Simulation summary

Compound, Space group, Case, Functional, Remark, Result
(101) surface of α-cristobalite SiO2 with 4.9 Q³ silanols per nm², -, "reaction O-H* + Ta(NtBu)(NEtMe)3 → O-Ta(NtBu)(NEtMe)2* + HNEtMe (first ligand exchange), lateral cell size 1.63 nm²", r²SCAN+rVV10, -, length of the new Ta-O bond in the product 1.94 Å
clean GaP(001)-2×4 with mixed dimers, -, "reaction H2O(g) → OH* + H* (dissociative adsorption; OH goes to the Ga atom and H to the P atom) at the two atoms of one dimer (bare Ga and bare P), 2.36 nm² cell", HSE06-D3(BJ)//r²SCAN+rVV10, not checked against measurements, adsorption energy before reaction (negative if bound) -0.55 eV; reaction energy (from the separated reactants to the product) -0.74 eV
hydroxylated monoclinic ZrO2(-111) with 4.5 bridging OH/nm², -, "reaction O-H* + Zr(NMe2)4 → O-Zr(NMe2)3* + HNMe2 (first ligand exchange), lateral cell area of 1.33 nm²", HSE06-D3(BJ)//r²SCAN+rVV10, "r2SCAN+rVV10 missed its lab check on barriers; a higher saddle may lie on the way; a lower path may exist; the path ends above the lowest product, and the step's own rise may be far lower", "overall barrier (largest rise from any state to a later one, desorption included) 0.64 eV"
non-crystalline Ga2O3, -, "O atom (bonded to 3 Ga; 3.80 Å from the defect) at an O vacancy (charge +2; the missing O was bonded to 4 Ga; nearest metals Ga at 2.0 Å, Ga at 2.1 Å, Ga at 2.5 Å, Ga at 2.7 Å and Ga at 3.1 Å)", r2SCAN, "not checked against measurements; a learned potential made the glass; without the cell's charged background, about 0.2 eV higher per unit of positive charge; with the core hole its sign may differ", initial-state O 1s binding-energy shift (relative to its element's mean in the defect-free film) 0.38 eV; initial-state O 1s binding-energy shift (relative to the same atom without the defect) 0.36 eV
an extra Au atom in hydrogenated amorphous silicon carbonitride (SiCN:H) with 39% H, -, "charge -1, Fermi level at mid-gap, mean over cells' lowest sites", r²SCAN+rVV10 on r²SCAN geometries, not checked against measurements; the glass is a bond-switching model, solution energy (against bulk Au) 1.16 eV; solution energy (against a free Au atom) -2.66 eV
gas-phase reaction of Hf(N(CH3)2)4 with CH3OH to form Hf(N(CH3)2)3(CH3O) and HN(CH3)2, -, -, PBE0-D3(BJ)//ωB97X-D3(BJ), the same calculation in ωB97M-V missed its lab check on transition metals' reaction enthalpies, reaction enthalpy at 298 K -67.7 kJ/mol
h-BN, P63/mmc, "C on B's site next to a vacancy of N, at the measured lattice, charge -2", r2SCAN, "such values missed their lab check, which had only other elements", "initial-state B 1s binding-energy shift from the perfect crystal (mean over 2 atoms 2.0 Å from the defect's centre) -1.91 eV; initial-state B 1s binding-energy shift from the perfect crystal (one atom 2.2 Å from the defect's centre) -1.75 eV; initial-state B 1s binding-energy shift from the perfect crystal (one atom 2.5 Å from the defect's centre, the lower in value of 2 sorts there) -1.68 eV; initial-state B 1s binding-energy shift from the perfect crystal (one atom 2.5 Å from the defect's centre, the higher in value of 2 sorts there) -0.89 eV; initial-state B 1s binding-energy shift from the perfect crystal (one atom 3.0 Å from the defect's centre) -3.14 eV; initial-state B 1s binding-energy shift from the perfect crystal (one atom 3.2 Å from the defect's centre) -2.06 eV"
gaseous TeOCl2, -, name: dichlorooxotellurium, binary-encounter-Bethe (BEB) theory on G0W0 levels//ωB97X-D3(BJ), not checked against measurements, "electron-impact ionization rate coefficient (Maxwellian electrons, kT = 2 eV) 2.2e-16 m³/s; electron-impact ionization rate coefficient (Maxwellian electrons, kT = 3 eV) 2.2e-15 m³/s; electron-impact ionization rate coefficient (Maxwellian electrons, kT = 5 eV) 1.6e-14 m³/s; electron-impact ionization rate coefficient (Maxwellian electrons, kT = 10 eV) 8.7e-14 m³/s"
V_O with 2 added F near the m-HfO2(001)/a-SiO2 interface, -, "interface 1, 2.5 Å deep in the monoclinic HfO2", HSE06, one site in one model; not checked against measurements, binding energy (positive if bound) relative to 2 free F atoms (charge +2 before and after) 5.92 eV; binding energy (positive if bound) relative to 2 free F atoms (charge +1 before and after) 8.60 eV; binding energy (positive if bound) relative to 2 free F atoms (charge 0 before and after) 11.01 eV; binding energy (positive if bound) relative to 2 free F atoms (Fermi level at the VBM of monoclinic HfO2) 5.92 eV; binding energy (positive if bound) relative to 2 free F atoms (Fermi level at mid-gap of monoclinic HfO2) 9.64 eV; binding energy (positive if bound) relative to 2 free F atoms (Fermi level at the CBM of monoclinic HfO2) 10.23 eV
sinoite (disilicon dinitride oxide), -, "O-on-N antisite neighboring a N-on-O antisite, most stable geometry for each charge state", HSE06, the supercell may bias an open shell's anisotropy; not checked against measurements, "slope of the formation energy with tensile biaxial strain in the (001) plane (charge +1, Fermi level at the valence band top) -6 meV/%; slope of the formation energy with tensile strain under uniaxial stress along [100] (charge +1, Fermi level at the valence band top) -8 meV/%"
cleavage of the Ga–P bond by HF in water for the Ga(OH)2(H2O)-PH2 cluster model of GaP, -, "alternative path (not the lowest found) with the incoming ligand adding to the metal first, 3 extra explicit waters, 1 M etchant", ωB97M-V/SMD//B3LYP-D4, "this method missed its lab check; the metal has fewer neighbors than in many solids, so may react far more easily than its film; the metal may hold too few waters; ωB97M-V's barriers on metals are below measured ones", Gibbs energy barrier at 25 °C (largest rise from the reactants or any minimum reached first) 75.8 kJ/mol
"van der Waals heterobilayer of ZnBr2 (CdI2 structure) on ZrSe2, antiparallel, in AbC AcB stacking", -, "stacking sequence read from the bottom up, capital letters denote anions, lattice-matched by strain", optB86b-vdW, not checked against measurements; sensitive to the choice of valence shells, interlayer spacing between the facing atomic planes 3.140 Å